Computed values

[r2SCAN] NaCl-type DySe, (100) surface, terminated by DySe over DySe: isotropic surface stress f (tensile positive) = 2.5 N/m
[r2SCAN] SrPd3Al2 [P6/mmm, hexagonal], (10-10) surface, terminated by a half layer of SrPd over Al: isotropic surface stress f (tensile positive) = 1.9 N/m
[r2SCAN] Nb3Bi [Pm-3n], (100) surface, ending in half a plane of Nb over Nb2Bi: isotropic surface stress f (tensile positive) = 2.3 N/m
[r2SCAN] Y2Cu3Ga4Al [P-4m2, tetragonal], (112) surface, terminated by CuGa over Y2CuGa2Al: isotropic surface stress f (tensile positive) = 1.4 N/m
[r2SCAN] WO3 [Pbcm], (010) surface, ending in O over W: isotropic surface stress f (tensile positive) = 3.6 N/m
[r2SCAN+rVV10] C24H28Nd2O26 [P-1], (001) surface, ending in O over H and HO (remark: 4f levels left out): isotropic surface stress f (tensile positive) = 0.0 N/m
[r2SCAN] La3InB [Pm-3m, cubic], (110) surface, terminated by a half layer of La over LaInB: isotropic surface stress f (tensile positive) = 0.8 N/m
[r2SCAN] Er3CuSnS7 [P63], (10-10) surface, ending in S over S and Er (remark: 4f levels left out): isotropic surface stress f (tensile positive) = 1.2 N/m